| formula | space group | case | functional | remark | result |
|---|---|---|---|---|---|
| GaAl7N8 | Cm | Ru interstitial (Ru_i), atomically ordered alloy | r²SCAN | this charge state isn't settled | distance from the Ru atom to its nearest neighbour, N (charge 0) 2.05 Å |
| gas-phase reaction Si(OCH3)3(CH2CH2CH3) + cyclo[OSiH2OSiH2OSiH2OSiH2] → Si(OCH3)2(CH2CH2CH3)(OSiH2OSiH2OSiH2OSiH2OCH3) | - | second reactant: a molecular model of a siloxane ring of four Si; surface modeled: silica | ωB97M-V//ωB97X-D3(BJ) | not checked against measurements | activation enthalpy at 298 K (from separated reactants, singlet path) 71.6 kJ/mol |
| Al2O3 (amorphous, 7.2 surface F per nm²) | - | surface F atom (bonded to Al; 0.3 Å above the adsorbate-free surface's top heavy atom) beside intact adsorbed EtSH, surface coverage 0.90 nm⁻² | r2SCAN on r2SCAN+rVV10 geometries | one small patch, and a learned potential made the glass; the surface is metastable, as it has a lower form; a bond of the surface opens | Bader charge of F (ground state) -0.86 e; Bader charge of F (with the core hole, counting its charge) -0.01 e |
| gas-phase dissociation C6H6⁺ → Ph⁺ + H | - | parent molecule: benzene | ωB97M-V//ωB97X-D3(BJ) | not checked against measurements | dissociation energy at 0 K 3.83 eV |